Crystal & Symmetry & Functional & Result \\
\hline
K2YSbSe4 & P2/m, #10 & r2SCAN+rVV10 & nearest neighbours (Y–Se) 2.88 Å; nearest neighbours (Sb–Se) 2.89 Å; nearest neighbours (K–Se) 3.26 Å \\
Sc3MgPt2 & Pmc2_1, #26 & r2SCAN & nearest neighbours (Sc–Pt) 2.67 Å; nearest neighbours (Mg–Pt) 2.82 Å \\